Computed values

Crystal  Space group  Case  Functional  Remark  Result
AlVO₃  R3̄  -  the RPA on formation and cohesion (on r²SCAN's orbitals)  -  E_f (RPA) -2.90 eV atom⁻¹
AlPO₄  I4̄  -  diffusion Monte Carlo on cohesion (with LDA's fixed nodes)  -  diffusion Monte Carlo cohesive energy 5.90 eV atom⁻¹
V₂AsO₆  C2  -  r²SCAN+U  -  formation energy per atom -2.10 eV atom⁻¹
LaCo₂  I4₁/amd  (110) facet  DFT-r2SCAN  -  specific surface energy 1.24 J/m2
ZrNBr  Pmmn  -  DFT-HSE06  -  calculated minimum vertical gap between the valence and conduction bands 2.88 eV
CrNbRuSe₆  P1  -  r²SCAN+rVV10  the magnetic order is undecided  magnetization M 0.01 Bohr magnetons per atom
Ni₃Mo₈N₁₂  R3̄  -  r²SCAN+DMFT at 600 K with a fixed double counting, paramagnetic  -  DMFT gap in the paramagnetic phase 0.0 eV; largest instantaneous local magnetic moment along one axis from DMFT 1.67 μB
VRh  Pm3̄m  (110) facet  DFT-r2SCAN  -  specific surface energy 2.11 J/m2